DFT results

a-InGaZnO4 (6.9 OH/nm²), bis(ethylcyclopentadienyl)ruthenium adsorbed, 1.16 nm² cell / transition-state theory on r²SCAN+rVV10 (remark: not checked against measurements; crowded by its periodic images; one patch of a glass that a learned potential made; the slab has a lower form) / Arrhenius activation energy for molecular desorption (250 °C): 1.19 eV / log10(ν_des / s⁻¹) for desorption of the intact molecule at 250 °C: 17.9 / log10 of the rate coefficient for molecular desorption in s⁻¹ at 150 °C: 3.7 / log10 of the rate coefficient for molecular desorption in s⁻¹ at 250 °C: 6.5 / log10 of the rate coefficient for molecular desorption in s⁻¹ at 350 °C: 8.3 / log10 of the rate coefficient for molecular desorption in s⁻¹ at 450 °C: 9.6
single gas-phase pair of neutral F and La atoms, lowest electronic state found, classical scattering by the repulsive part of the potential, F striking La at rest, by laboratory energy / scalar-relativistic r²SCAN (remark: not checked against measurements) / −(1/N)(dE/dx)_n at E = 114 eV: 74.8 eV Å² / −(1/N)(dE/dx)_n at E = 341 eV: 143 eV Å² / −(1/N)(dE/dx)_n at E = 1137 eV: 239 eV Å²
reaction Co(iPr-dad)2(g) + 3/2 Si2Cl6(g) → CoSi(s) + 2 SiCl2(g) + 2 CH3CN(g) + 3/2 C2H4(g) + 9/2 C2H2(g) + 5 HCl(g) + 2 NH3(g), iPr-dad: 1,4-diisopropyl-1,4-diazabutadiene / optB88-vdW//rev-vdW-DF2 (remark: this method missed its lab check, putting depositions too far uphill) / ΔE_elec of reaction: 20.09 eV / ΔG at 200 °C with each gas at 1 bar: 7.60 eV / ΔG at 300 °C with each gas at 1 bar: 5.31 eV / ΔG at 400 °C with each gas at 1 bar: 3.02 eV
IrCl3(a) + BH2(a) → IrCl2(a) + BH2Cl(a) on an Ir(111) surface / RPBE//rev-vdW-DF2 (remark: only an estimate, as no saddle converged; further bonds break past the saddle) / E_act vs. separately adsorbed reactants: 0.72 eV